Calculated properties

Within RPBE//rev-vdW-DF2, CCHCHCHCHCC on the Al/Cu-terminated (101) facet of the θ phase of CuAl2 (remark: the same calculation in rev-vdW-DF2 missed its lab check) is found to have a ΔE_form (ref. CH4(g) and H2(g)) of 11.89 eV.

Within r2SCAN, Co substituting for Al at an a-type threading edge dislocation (TED) in hexagonal aluminum nitride in P6_3mc (Burgers vector 1/3⟨11-20⟩, line along [0001], glide plane (1-100), core structure: 4 ring, one defect per 10.0 Å of line) is found to have a dNN(Co), bulk, q = -1 of 2.01 angstrom, a Lowdin charge of Co, bulk defect in charge state -1 of 1.23 e and a m_Hirshfeld(Co) in the bulk, q = -1 of 2.48 μB.

Within LAK on r2SCAN geometries, a Ga atom (neighbours O at 1.81, 1.84, 1.85 and 1.87 Å; nearest metal Ga at 3.01 Å; 4.33 Å from the defect) at an O vacancy with one H 2.8 Å away (charge 0; as H on metal; the missing O was bonded to 1 In and 2 Ga; the metals nearest to the vacant site are Ga at 2.1 Å, In at 2.2 Å, Ga at 2.6 Å, In at 2.8 Å and Ga at 3.2 Å) in amorphous In-Ga oxide (In:Ga = 1:5) (remark: not checked against measurements; a learned potential made the glass; the isotropic part lacks core polarization; this form is never the stable one in HSE06) is found to have a ⁶⁹Ga isotropic hyperfine coupling constant of 56.3 MHz, a principal value of A(⁶⁹Ga) with the smallest magnitude of 53.9 MHz, a ⁶⁹Ga hyperfine coupling Ayy (intermediate-magnitude principal value) of 54.3 MHz and a largest-magnitude principal value of the ⁶⁹Ga hyperfine tensor of 60.6 MHz.

Within HSE06, Mg on Al's site next to Y on Al's site in α-Al2O3 in R-3c (charge 0, spin 1/2, about C1 symmetry, nucleus: O with 2 Al at 1.85 to 1.92 Å, 1 Mg at 2.00 Å and 1 Y at 2.11 Å, 2.22 Å from the atom with the most spin) is found to have a principal component of A(¹⁷O) with the smallest absolute value of -12.3 MHz, an intermediate-magnitude principal value of the ¹⁷O hyperfine tensor of -12.6 MHz, a largest-magnitude principal value of the ¹⁷O hyperfine tensor of -158 MHz and a core spin-polarisation contribution to A_iso(¹⁷O) of 40.2 MHz.

A pair made of an interstitial carbon atom and a vacancy on the aluminum sublattice in orthorhombic Al6Re in Cmcm (V_Al on Wyckoff 8f) was studied in r2SCAN (remark: not checked against measurements), where its ΔEf relative to the most stable C site (Al-rich limit set by E_f = 0 for a native defect) equals 2.17 eV, its ΔEf relative to the most stable C site (Re-rich limit set by E_f = 0 for a native defect) equals 0.76 eV and its formation energy above that of the most favorable C site, for chemical potentials at the middle of their allowed range equals 0.98 eV.

Within HSE06 on r2SCAN geometries, an O atom (bonded to 2 In and 2 Zn; 3.32 Å from the defect) at interstitial H (charge +1; as a hydroxyl; nearest metals In at 2.5 Å, Zn at 2.5 Å, Zn at 2.5 Å, Ga at 2.8 Å and Zn at 3.1 Å) in amorphous InGaZnO4 (remark: such values missed their lab check; a learned potential made the glass) is found to have a C_Q(¹⁷O) of 0.81 MHz.

The band of the Hf-Cl stretch of Cl bonded to Co and Hf (one mode per cell) at the reacting site after the step HfCl4 → HfCl3* + Cl* on bare Co(0001) (0.8 nm² cell) was studied in rev-vdW-DF2 (remark: such values missed their lab check in r2SCAN+rVV10; the product may have lower forms), where its ν̃_harm equals 317 cm-1.

Within LAK on r2SCAN geometries, an H atom (neighbours Zn at 1.63 Å (which has 3 O), Zn at 1.65 Å (3 O); nearest O at 2.89 and 2.91 Å) at an O vacancy holding one H (charge -1; as H on metal; the missing O was bonded to 1 In and 2 Zn; nearest metals Zn at 1.9 Å, Zn at 2.0 Å, In at 2.4 Å, In at 2.7 Å and Zn at 2.8 Å) in amorphous indium gallium zinc oxide with an atomic ratio of In:Ga:Zn = 5:1:6 (remark: such values missed their lab check, which had only other elements; a learned potential made the glass; metals trap two of the electrons, and in HSE06 such forms are almost never as stable as charge +1) is found to have a ²H quadrupole coupling constant C_Q of 0.087 MHz and a quadrupolar asymmetry of 0.22.

Within PBEsol on r2SCAN+rVV10 geometries, a shorted capacitor of polar (Pca21) Hf0.5Zr0.5O2 (001) on Ti-ended TiN(111) and under Al(111) (8 cation planes thick, ordered alloy, rock-salt TiN and fcc Al strained to fit the film, abrupt single-domain model, polarization counted from cubic fluorite, polarized toward the top interface) (remark: the same calculation in HSE06 missed its lab check; the top electrode is strained by up to 6.9%; an electrode reconstructed) is found to have a Φn (P pointing away from the interface) of 0.85 eV, an n-type SBH (polarization into the interface) of 1.51 eV, a hole injection barrier at the electrode from which the polarization points away of 3.21 eV and a Schottky barrier for holes ΦBp (P toward the contact) of 2.55 eV.

a slab model of the orthorhombic Pca21 Hf0.5Zr0.5O2 (101) surface (free-standing, 4 cation layers) (adsorbed OH⁻/H⁺ pairs at 1 per 37 Å² (anion on the positive face, cation on the negative), alternately stacked Hf and Zr planes, polar direction parallel to c) was studied in r2SCAN+rVV10 (remark: not checked against measurements), where its expansion (+) or contraction (−) of the 2–3 cation layer spacing relative to bulk (numbering starts at the face the polarization points toward) equals 6.8 % and its expansion (+) or contraction (−) of the 3–4 cation layer spacing relative to bulk (numbering starts at the face the polarization points toward) equals -12.1 %.

Within HSE06 ΔSCF on r2SCAN+rVV10 geometries, a C atom (in C4HF6; bonded to 2 C and F) of reacted hexafluorobutadiene (turned into C4HF6 (with H from the slab, on Hf and O)) on monoclinic HfO2(001) hydroxylated to 7.6 bridged OH groups/nm² (θ = 0.95 nm⁻²) (remark: not checked against measurements; other products may be lower) is found to have a C 1s XPS binding-energy shift vs. the C with 2 C and F neighbors in gas-phase C4F6 of -0.98 eV.

A silver-on-hafnium substitution in hafnon (hafnium silicate) (using elemental reference phases for the atomic chemical potentials) was studied in HSE06 (remark: a hybrid suits this metal reservoir poorly; not checked against measurements), where its defect formation energy at the valence band maximum (q = -3) equals 22.68 eV.

Within harmonic transition-state theory on rev-vdW-DF2, SiH4* + Br* → SiH3* + HBr* on Si-terminated tetragonal WSi2(112) at a precoverage of 6.4 Br/nm² (A = 1.24 nm²) (remark: this method missed its lab check on clean surfaces' barriers; the surface itself rearranges; the layer rearranges into a higher form than its reference, and a lower one may exist; the layer has a lower arrangement that the search missed; the barrier may be too high, as the path starts above the reactants' lowest state) is found to have a log₁₀(k1/s⁻¹), forward step, per site with θ = 1 for each adsorbed reactant, T = 200 °C of -10.8, a log₁₀(k1/s⁻¹), forward step, per site with θ = 1 for each adsorbed reactant, T = 300 °C of -6.8 and a log₁₀(k1/s⁻¹), forward step, per site with θ = 1 for each adsorbed reactant, T = 400 °C of -4.0.

A Ga atom (bonded to 4 O; 3.59 Å from the defect) at an O vacancy holding two H (charge 0; as two H on metals; the missing O was bonded to 3 Ga; nearest metals Ga at 1.7 Å, Ga at 2.1 Å, Ga at 2.9 Å, Ga at 3.2 Å and Ga at 3.5 Å) in amorphous Ga2O3 was studied in r2SCAN (remark: such values missed their lab check; a learned potential made the glass), where its ⁷¹Ga NMR quadrupolar coupling parameter C_Q equals -12.1 MHz and its quadrupolar asymmetry equals 0.23.

Silver diffusion via vacancies in hexagonal niobium disilicide in P6_222 (substitutional on the Nb site, paired with a Nb vacancy, chemical potentials limited by the elemental phases or spontaneous vacancy formation, competing compounds neglected) was studied in RPBE on r2SCAN geometries (remark: the same calculation in r2SCAN missed its lab check; an upper bound; diffusion in real samples may be far faster), where its Q with thermal equilibrium vacancies (Nb-rich limit) equals 7.97 eV and its Q with thermal equilibrium vacancies (Si-rich limit) equals 6.39 eV.

Within RPBE, Al at the coincidence-site-lattice interface Ru(0001)/β-Si3N4(0001) (one solute per 1.58 nm² of interface, lattice-matched at 25:3 surface cells with a 30° twist, mismatch strain of 2.6% and 2.6% taken up by Si3N4) (remark: the same calculation in r2SCAN missed its lab check; an idealized interface, with no sites tried inside the Si3N4; the fracture surfaces are metastable; includes a transfer of charge that parted faces wouldn't have) is found to have a Rice-Wang strengthening energy per solute atom (positive = strengthening, negative = embrittling), solute remaining on the Si3N4 surface of 0.52 eV.

A surface Ta atom (bonded to 10 Ta, and to Al of the adsorbate; level with the adsorbate-free surface's top heavy atom) beside the adsorbed product of the step AlCl3 → AlCl2* + Cl* on adsorbate-free Ta(110) (θ = 0.81 nm⁻²) was studied in PBEsol ΔSCF on r2SCAN+rVV10 geometries (remark: its lab check passed, but had no case like this; the product may have lower forms), where its Ta 4f7/2 binding energy (referenced to the Fermi level, calibrated to one measured line) equals 21.72 eV and its ΔBE(Ta 4f7/2) vs. the substrate peak equals 0.15 eV.

A bismuth-on-yttrium substitution in C-type yttrium oxide (Y site, CN = 6 (O), d_avg = 2.28 Å, M = 0 μB (q = 0), 1 μB (q = -1)) was studied in DD-r2SCAN (remark: one charge is never the lowest (negative U)), where its acceptor ionization energy (0/-1) equals 5.43 eV and its E_CBM - E(0/-1) equals 1.39 eV.

Within HSE06, a pair made of a germanium-on-zirconium substitution and an oxygen interstitial in monoclinic zirconia in P2_1/c (charge +1, spin 1/2, about C1 symmetry, nucleus: O with 1 O at 1.32 Å and 2 Zr at 2.21 to 2.84 Å, part of the defect and with the most spin) (remark: the sign means little, as η is near 1) is found to have a nuclear quadrupole coupling constant of ¹⁷O of -14.4 MHz and a η_EFG of 0.97.

Within transition-state theory on RPBE//r2SCAN+rVV10, the etch step *RhF3 + *F → RhF4(g) (the Rh is an adatom, and takes F from the terrace) on Rh(111) with a terrace F coverage of 1.0 nm⁻² (cell area 0.99 nm²) (remark: not checked against measurements; a higher saddle may lie on the way; its electronic state is in doubt; r2SCAN+rVV10's magnetism here may be an artefact; the initial surface has a lower form; the products lie above the transition state) is found to have a log10 of the rate coefficient for barrier crossing in s⁻¹ at 25 °C of 8.3, a log10 of the rate coefficient for barrier crossing in s⁻¹ at 250 °C of 10.4 and a log10 of the rate coefficient for barrier crossing in s⁻¹ at 600 °C of 11.5.

Within r2SCAN+rVV10, a tungsten vacancy near the interface of h-BN on monolayer WSe2 (interface 2, 3.2 Å into the single-layer WSe2, bonded to 6 Se) (remark: one site in one model; includes a wider rearrangement of the stack; not converged with the cell's size; the same calculation in HSE06 missed its lab check) is found to have an effective correlation energy U_eff at charge state +1 of 0.49 eV.

Within PBEsol, wz-BeO with a cation-site Zn concentration of 25% (zero stress, single Be36Zn12O48 SQS, monodomain state) (remark: not checked against measurements) is found to have a piezoelectric tensor component e33 of 0.62 C m⁻², a piezoelectric tensor component e31 of -0.36 C m⁻², a piezoelectric tensor component e15 of -0.20 C m⁻² and an effective piezoelectric stress coefficient e31,f of a clamped film of -0.54 C m⁻².

Cr on La's site in hexagonal La2O3 in P-3m1 (net spin 0 μB at charge +3 and 1 μB at charge +2) was studied in DD-r2SCAN (remark: the host also self-traps holes; such values missed their lab check), where its Franck-Condon photoionization energy for hole release from charge +3 equals 2.36 eV.

Within ωB97M-V//ωB97X-D3(BJ), the gas-phase dissociative ionization e⁻ + NbF5(NMe3) → NbF4(NMe3) + F⁺ + 2 e⁻ (remark: not checked against measurements) is found to have a thermochemical reaction threshold ΔE(0 K) of 22.72 eV.

Mg cluster with 3 atoms on Ir(111) (lowest total energy among the structures sampled, no cluster-surface reaction) was studied in PBEsol (remark: the same calculation in r2SCAN+rVV10 missed its lab check), where its binding energy per atom relative to isolated adatoms (positive = bound) equals -0.10 eV, its E_(N−1) + E1 − EN (adsorbed clusters and isolated adatom) equals -0.08 eV, its formation energy per atom with respect to bulk metal equals -1.00 eV and its average energy per atom needed to remove all atoms of the cluster from the surface to vacuum as free atoms equals 2.72 eV.

Within r2SCAN+rVV10, the etch step (*Ge)2GeCl2 + HCl(g) → (*Ge)GeCl3 + *GeH (HCl breaking the Ge-Ge back bond; once the site has reacted with 1 HCl) on Si0.5Ge0.5(100)-(2×1), with one Cl on each dimer atom (at the Ge that starts bonded to Cl at 2.17, Cl at 2.18, Ge at 2.45 and Ge at 2.46 Å, whose 2.46 Å bond breaks, 1.22 nm² cell) (remark: includes the strain of a crowded layer; one random arrangement of the alloy) is found to have an interatomic distance between the newly bonded Ge and Cl atoms in the product of 2.15 angstrom and an interatomic distance between the newly bonded Ge and H atoms in the product of 1.53 angstrom.

Within rev-vdW-DF2//r2SCAN+rVV10, the reaction OH(surface) + HF(g) → F(surface) + H2O(g) on α-quartz SiO2(10-10) with 7.6 vicinal silanols per nm², after replacing 2.3 OH per nm² by F (1.31 nm² cell) (remark: not checked against measurements) is found to have a mean reaction energy between zero coverage and this coverage of -0.16 eV and an interval-averaged reaction energy (coverage from 0.8/nm² to the current coverage) of -0.18 eV.

The reaction NH3(g) → NH2* + H* (dissociative adsorption; NH2 goes to the Ge atom and H to the Sn atom) at the two atoms of one dimer (bare Ge and bare Sn) on otherwise H-covered Ge(001)-2×1 (2.56 nm² cell) was studied in r2SCAN+rVV10, where its zero-point correction to Ea from the adsorbed state equals -0.22 eV, its zero-point energy correction to the transition-state energy relative to the separated reactants equals -0.10 eV, its change in zero-point energy on adsorption, before reaction equals 0.12 eV and its change in zero-point energy from the separated reactants to the product equals -0.07 eV.

Within r2SCAN-D4/SMD//B3LYP-D4, the aqueous H2O2 etch step on an oxidized Zr nitride surface (cluster ZrF3-NH2, Zr-N bond broken, O-O bond kept) (pathway with the entering group first bound to the metal, at 1 M etchant with 3 more explicit waters) (remark: this method missed its lab check; includes the metal's uptake of water; the metal may hold too few waters) is found to have a relative free energy of the product complex (PC) at 25 °C, with the sum of the isolated reactants set to zero of -180.1 kJ mol⁻¹.

A scandium-on-zinc substitution in cubic MgZn3Se4 in P-43m (chemically ordered alloy) was studied in r2SCAN, where its Bader charge on Sc for defect charge state q = +1 equals 1.80 e.

Within rev-vdW-DF2, the step cyclo[C(CH3)(SiCl)CHCHCHCH]* → (C5H4CH3)* + SiCl* on Si-terminated ZrSi2(021) (axes c < a < b) (remark: this method missed its lab check) is found to have an activation energy (Ea) relative to the adsorbed reactant state of 0.23 eV.

Within r2SCAN, a beryllium-on-silicon substitution in 4H-silicon carbide (4H polytype, charge -2, C3v symmetry, atom: the defect's Be, with 4 C as neighbours) is found to have a largest wavenumber from the one-atom partial Hessian (rest of the lattice frozen) of 560 cm-1, an Einstein-oscillator wavenumber ν̃_E for one atom vibrating along its second-stiffest axis in an otherwise rigid lattice of 558 cm-1 and a lowest vibrational wavenumber from the single-atom partial Hessian (all other atoms frozen) of 550 cm-1.